Calculated properties

[r2SCAN] BiAgBaSe3 (space group P21/m, No. 11): mean electron effective mass = 0.31 electron masses
[PBEsol+D3(BJ)] Sn3S2Se4 (space group P3m1): mean electron effective mass = 0.35 electron masses
[r2SCAN] AlGa4P2Sb3 (space group Cm, No. 8): mean electron effective mass = 0.22 electron masses
[r2SCAN] MgCaCs2As2 (space group P-4m2, No. 115): mean electron effective mass = 0.23 electron masses
[PBEsol] AgBa2SbO6 (space group I4/m, No. 87) (remark: doubtful): mean electron effective mass = 1.94 electron masses
[mBJ] PbGeTeO6 (space group P312): mean electron effective mass = 0.51 electron masses
[rSCAN] Hg3Te2I2 (space group I213, No. 199): mean electron effective mass = 0.28 electron masses
[PBEsol] Cs2MgCdBr6 (space group Fm-3m): mean electron effective mass = 0.21 electron masses
[PBEsol] BiCu2LaO2Se2 (space group P4mm, No. 99) (remark: doubtful: the gap is so narrow that the bands may be inverted): mean electron effective mass = 0.17 electron masses
[PBEsol+D3] Cd2CaCs2Te4 (space group C2/m, No. 12): mean electron effective mass = 0.20 electron masses
[TPSS] CsLuInF7 (space group Amm2): mean electron effective mass = 0.59 electron masses
[AM05] InPdTiLi (space group F-43m, No. 216): mean electron effective mass = 1.73 electron masses
[r2SCAN] Cu2MgSiO3Se (space group Cm, No. 8): mean electron effective mass = 0.40 electron masses
[r2SCAN] La2ZnSiO6 (space group R-3, No. 148): mean electron effective mass = 1.28 electron masses
[r2SCAN+D3(BJ)-ATM] Be2PN3 (space group Cmc21, No. 36): mean electron effective mass = 0.56 electron masses
[TM] Hf3SSe5 (space group P3m1, No. 156): mean electron effective mass = 0.49 electron masses
[SCAN] LiSrN (space group I4mm, No. 107): mean electron effective mass = 0.25 electron masses
[r2SCAN] MgBaO2 (space group P4/nmm, No. 129): mean electron effective mass = 0.52 electron masses
[LMBJ] AlBNAs (space group R3m, No. 160): mean electron effective mass = 0.39 electron masses
[mTASK] BeNaP (space group P-6m2, No. 187) (remark: doubtful): mean electron effective mass = 0.74 electron masses
[r2SCAN] RbCs3Te4 (space group Pm, No. 6): mean electron effective mass = 1.08 electron masses
[PBEsol+D3(BJ)] InZnRbBr6 (space group P312, No. 149): mean electron effective mass = 0.49 electron masses
[MVS] ScGaCu2S4 (space group I-42m, No. 121): mean electron effective mass = 0.90 electron masses
[TASK] CaSiPAs (space group I212121, No. 24) (remark: doubtful): mean electron effective mass = 0.56 electron masses